Simulation summary

At the LDA on r2SCAN+rVV10 geometries level, (001)-oriented polar orthorhombic Hf0.5Zr0.5O2 (space group Pca2_1) between short-circuited titanium-terminated TiN(111) electrodes (8 cation planes thick, ordered alloy, rock-salt TiN strained to fit the film, abrupt single-domain model, polarization counted from cubic fluorite, polarized from bottom to top, with one added H atom between cation planes 7 and 8 from the bottom, one per 79 Å², neutral cell) (remark: not checked against measurements; the film became distorted at an interface) shows an E_f of the added H vs. H2 at 0 K (uncorrected) of -0.11 eV.

According to r²SCAN, an O atom (bonded to 4 In; 3.93 Å from the defect) at interstitial H (charge -1; as a hydroxyl; nearest metals Ga at 2.6 Å, In at 2.7 Å, In at 2.7 Å, In at 2.8 Å and Ga at 3.0 Å) in amorphous oxide of In and Ga in the atomic ratio 2:1 (remark: such values missed their lab check; a learned potential made the glass; it may ionize in a larger cell; metals trap two of the electrons, and in HSE06 such forms are almost never as stable as charge +1) has a ¹⁷O NMR quadrupolar coupling parameter C_Q of 1.64 MHz and an asymmetry η_Q of the quadrupole coupling tensor of 0.64.

According to r²SCAN, an In atom (bonded to 6 O at 2.13 to 2.36 Å) in non-crystalline In–Ga–Zn oxide with [In]:[Ga]:[Zn] = 2:1:3 (defect-free, melt-quenched sample 3) (remark: such values missed their lab check, which had only other elements; a learned potential made the glass; the sign means little, as η is near 1) has a ¹¹⁵In quadrupole coupling C_Q (eQV_zz/h) of 116 MHz and an asymmetry η_Q of the quadrupole coupling tensor of 0.97.

According to HSE06, Sr on Hf's site next to a vacancy of O in HfO2 (space group Pca21) (in its lowest form at each charge) (remark: the supercell may bias an open shell's anisotropy; not checked against measurements) has a formation energy shift per percent of tensile biaxial (001) strain, q = -1, at E_F = E_V of -148 meV/% and a formation energy change per unit tensile strain under [100] uniaxial stress, q = -1, E_F at the valence band maximum of -34 meV/%.

At the transition-state theory with Eckart tunneling on ωB97M-V//ωB97X-D3(BJ) level, the gas-phase reaction Co(CH2CHCH2)(CO)3 + H2O2 → Co(OOH)(CO)3 + CH3CHCH2 (remark: this method missed its lab check on rates; needs a change of spin, so may be far slower; another path, which needs no crossing of spins, may set the rate) shows a log10 k (k in cm³ molecule⁻¹ s⁻¹, 100 °C, triplet path, high-pressure limit) of -24.3, a log10 k (k in cm³ molecule⁻¹ s⁻¹, 200 °C, triplet path, high-pressure limit) of -21.9, a log10 k (k in cm³ molecule⁻¹ s⁻¹, 300 °C, triplet path, high-pressure limit) of -20.2 and a log10 k (k in cm³ molecule⁻¹ s⁻¹, 400 °C, triplet path, high-pressure limit) of -19.0.

At the transition-state theory on rev-vdW-DF2//r2SCAN+rVV10 level, the reaction OH* + N2H4 → NHNH2* + H2O (surface group's replacement) on hydroxylated rutile SnO2(110), with 4.7 terminal OH and 4.7 bridging OH per nm² (1.29 nm² cell) (remark: not checked against measurements; a spin crossing wasn't calculated; charge probably enters the slab's conduction band, so it's sensitive to the k-mesh and method; sensitive to the slab's thickness) shows a log10 of the gas-surface reaction rate in s⁻¹ per free site at a reactant gas pressure of 1 Torr and 100 °C of 1.2, a log10 of the gas-surface reaction rate in s⁻¹ per free site at a reactant gas pressure of 1 Torr and 200 °C of 1.4, a log10 of the gas-surface reaction rate in s⁻¹ per free site at a reactant gas pressure of 1 Torr and 300 °C of 1.6, a log10 of the gas-surface reaction rate in s⁻¹ per free site at a reactant gas pressure of 1 Torr and 400 °C of 1.7, a log10 k_ads→TS (k in s⁻¹) at 100 °C of 4.3 and a log10 k_ads→TS (k in s⁻¹) at 200 °C of 6.2.

According to RPBE-D3//r2SCAN+rVV10, CO at the mono-H-terminated Ge(110) surface, one H per topmost Ge (molecular adsorption, coverage 0.74 nm⁻²) (remark: not checked against measurements) has an adsorption energy, defined as E(adsorbate/surface) − E(surface) − E(free adsorbate) of -0.11 eV.

According to r2SCAN ΔSCF, an In atom (neighbours O at 2.09, 2.10, 2.11, 2.24 and 2.42 Å; nearest metal Ga at 3.05 Å; 3.4 Å from the defect) at interstitial H (charge +1; as a hydroxyl; nearest metals Zn at 2.4 Å, Zn at 2.4 Å, Zn at 2.7 Å, In at 2.8 Å and Ga at 2.9 Å) in low-density amorphous structure of InGaZnO4 at 5.24 grams per cubic centimetre (remark: not checked against measurements; a learned potential made the glass; includes a lasting rearrangement of the glass; without the cell's charged background, about 0.2 eV higher per unit of positive charge) has an In 3d binding energy relative to the average for indium in the defect-free film of 0.34 eV.

At the PBEsol + defect scattering theory level, the reconfigured defect derived from N substituting for Al in IrAl3 (space group No. 194) (starting from the Al 2b Wyckoff position) (remark: not checked against measurements; the lattice has imaginary phonons in one or more functionals; may not be converged with the cell's size; a host atom left its site as it relaxed; may depend on the cell's size) shows a direction-averaged residual resistivity per atomic percent in the dilute limit of 96.4 μΩ cm per at.%.

According to PBEsol, the band of the bend of OH bonded to Ga (mixed with the rock of CH3 bonded to Si; the lower in wavenumber of 2 such; 2 modes per cell) at the reacting site after the step O-H* + SiMe3(NMe2) → O-SiMe3* + HNMe2 on GaAs(110), with one OH on each top Ga and one H on each top As (1.4 nm² cell) (remark: not checked against measurements; the product may have lower forms) has an IR intensity per cell with the field normal to the surface of 12 km/mol.

At the DD-r2SCAN level, the (Ge_Si + B_Si) complex in α-quartz silica (net spin moment: 1 μB for charge -2, 0 μB for charge -3, metastable defect configuration for charge -2) (remark: it has rearranged away from the named sites; one charge is never the lowest (negative U); the pair isn't bound at some charges; an unsure charge correction) shows a triple acceptor level (3-/2-) above E_v of 7.15 eV and a triple acceptor level (3-/2-) below E_c of 3.43 eV.

According to optB86b-vdW on r2SCAN geometries, In on N's site in Ta4N5 (space group I4/m) (the lowest of the inequivalent sites, rich limits set by the pure elements or spontaneous vacancies, ignoring other compounds) (remark: not checked against measurements) has a heat of solution of bulk indium at the Ta-rich limit of 3.90 eV and a heat of solution of bulk indium at the N-rich limit of 5.95 eV.

At the r²SCAN level, Al-site vanadium in ordered Sc0.125Al0.875N (space group No. 8) (ordered compound, not a random alloy, Wyckoff site 2a, 4 × N at d_avg = 1.91 Å) shows an unpaired-spin count for q = +2 of 0.0, an unpaired-spin count for q = +1 of 1, an unpaired-spin count for q = 0 of 2, an unpaired-spin count for q = -1 of 3, an unpaired-spin count for q = -2 of 4 and a local magnetic moment on the V atom in charge state +1, within its PAW sphere of 0.97 μB.

At the r²SCAN level, an O atom (bonded to 1 In and 2 Zn; to 1 In and 3 Zn without the defect; 2.39 Å from the defect) at an O vacancy holding two H (charge +2; as one H on metal and a hydroxyl; the missing O was bonded to 1 In and 2 Zn; nearest metals Zn at 1.7 Å, In at 2.1 Å, Zn at 2.5 Å, In at 3.4 Å and In at 3.5 Å) in amorphous In-Zn oxide (In:Zn = 2:1) (remark: not checked against measurements; a learned potential made the glass; without the cell's charged background, about 0.2 eV higher per unit of positive charge; with the core hole its sign may differ) shows an initial-state contribution to the O 1s binding energy shift from the average over O atoms in the defect-free film of 0.21 eV and an O 1s binding energy shift without final-state effects, relative to the same atom in the absence of the defect of -0.30 eV.

According to r2SCAN+rVV10, initially bare Ru(10-10), after adsorbing 17.4 F per nm² (0.92 nm² cell) (remark: a rebuilt layer, which a real surface needn't reach; its electronic state is in doubt; r2SCAN+rVV10's magnetism here may be an artefact; this method missed its lab check on level shifts) has a φ of 7.41 eV and a Δφ vs. the unmodified surface of 2.55 eV.

At the ωB97X-D3(BJ) level, the reactant complex of the gas-phase protolysis Co(Me-amd)2 + HCOOH → Co(Me-amd)(HCOO) + HMe-amd (quartet; HMe-amd: N,N'-dimethylacetamidine, Me-amd: N,N'-dimethylacetamidinate) shows a r(H–N) for the bond made in the reaction of 1.73 Å and a Mayer bond index of the H-N bond that the reaction creates of 0.08.